Simulation summary

1. PtPd2Au (P4/mmm, No. 123), lattice parameters set to PtPd2Cu values: GGA-PBEsol electronic density of states near the Fermi level (within about 0.2 eV) 1.137 states/eV per atom, Fermi-surface average of vF 3.661 10⁵ m/s, direction-averaged Drude plasma frequency 7.493 eV, basal-plane Drude plasma energy ħω_p 7.583 eV, intraband plasma frequency ωp (E ∥ c) 7.309 eV, ρ × λ (directional average) 5.355 10⁻¹⁶ Ω m²
2. VPd2Pt (P4/mmm, No. 123), biaxially strained by -1.6% in the (100) plane: r²SCAN electronic density of states near the Fermi level (within about 0.2 eV) 0.849 states/eV per atom, Fermi-surface average of vF 2.928 10⁵ m/s, spin polarisation near the Fermi level 69.11 %, maximum spin magnetic moment on a single atom 1.690 μB, strain energy 7.175 meV/atom, mean in-plane stress σ∥ (positive = tensile) -4.937 GPa